Calculated properties

[DFT-PBEsol] VWGeSi3 [P4mm], (110)-oriented surface, 6.8 Å thick film: surface energy per unit area = 2.31 J/m²
[HSEsol] RbNaSe [P4/nmm], (100)-oriented surface, 4.8 Å thick film (remark: doubtful: it includes the strain energy of another functional's geometry): surface energy per unit area = 0.27 J/m²
[DFT-PBEsol] FrGaS2 [C2/c], (001)-oriented surface, 10.9 Å thick film: ionisation energy = 5.28 eV
[DFT-PBEsol] Sc4As3Te [Cmmm], S incorporated on the Te sublattice, on 1 of 4 sublattice sites: electronic DOS in a window of about ±0.4 eV centered on the Fermi energy = 0.282 states/eV per atom
[optB88-vdW] Sr2AuAl7 [P4mm], neutral Au interstitial, 40-atom cell, from the pure elements (remark: doubtful: it includes the strain energy of another functional's geometry): ΔEf = 1.21 eV
[DFT-HSE06] MgCu6Al [P-6m2], neutral C interstitial defect, 24-atom supercell, elemental reference states (remark: doubtful: it includes the strain energy of another functional's geometry): ΔEf = 2.82 eV
[DFT-PBEsol] MgVO3 [Cmcm], P incorporated on the O sublattice (2-fold site), on 1 of 18 sublattice sites: total magnetic moment per cell = 5 μ_B, largest local spin magnetic moment μ_spin = 0.770 μ_B
[rev-vdW-DF2] B11 TiAu [P4/nmm]: electronic DOS in a window of about ±0.4 eV centered on the Fermi energy = 0.618 states/eV per atom
[DFT-r2SCAN] Na2CdTiO4 [I-4], Pb incorporated on the Na sublattice (site 2 of 2), with 10% lead: a-axis length = 5.133 Å, c-axis lattice parameter = 9.281 Å, average bond length at the dopant site (4 nearest neighbors) = 2.522 Å, relative variation of the volume per atom = 2.028 %
[v2-sregTM] CaCo2BP [I4mm], (100)-oriented surface, 3.6 Å thick film: WF = 3.45 eV
[r2SCAN-L] HfNb5C4 [P-1], neutral Nb interstitial, 30-atom cell, from the pure elements (remark: doubtful: it includes the strain energy of another functional's geometry): ΔEf = 5.18 eV
[DFT-r2SCAN] MgCd2Y4Ag [I4mm]: electronic DOS in a window of about ±0.4 eV centered on the Fermi energy = 0.786 states/eV per atom, mixing enthalpy with respect to P4/mmm Mg3Y4Ag and P4/mmm Cd3Y4Ag = 0.148 meV per atom
[DFT-HSE06] Ta7Mo [C2/m], Nb incorporated on the Ta sublattice (next to 8 Ta), on 1 of 28 sublattice sites: ΔE_sub = 0.02 eV
[DFT (LDA)] Hf4ZrSe8Te2, atomically thin sheet: calculated ε(lowest unoccupied) − ε(highest occupied) = 0.099 eV
[DFT-r2SCAN] MgBeSe2 [I-42d], As substituting for Se, 1 in 16: total magnetic moment per cell = 0.998 μ_B, largest local spin magnetic moment μ_spin = 0.328 μ_B
[rVV10] TiS2I2 [C2/m], atomically thin sheet, 3L: conduction band minimum below the vacuum level = 5.23 eV